Task: estimate the transition-state theory on rev-vdW-DF2//r2SCAN+rVV10 (no better than guessing on published processes) result for the initial uptake of tricarbonyl(trimethylenemethane)ruthenium after the inhibitor (dimethylamino)trimethylsilane (100 Pa; a full layer wherever it stays) on bare Ru(0001) versus amorphous Si2N2O with 1.7 NH2, 3.4 OH and 3.4 NH per nm² (precursor at 10 Pa) (remark: this method missed its lab check on sticking probabilities; first steps on ideal surfaces, not a film's selectivity; one patch of a glass that a learned potential made; the slab has a lower form; this approach missed its lab check on selectivity; uptake on Ru(0001) is rough; uptake on Si2N2O is rough).
Answer: log10 of the uptake rate on Ru(0001) over that on Si2N2O (150 °C) 15.3, log10 of the uptake rate on Ru(0001) over that on Si2N2O (250 °C) 12.1 and log10 of the uptake rate on Ru(0001) over that on Si2N2O (350 °C) 9.9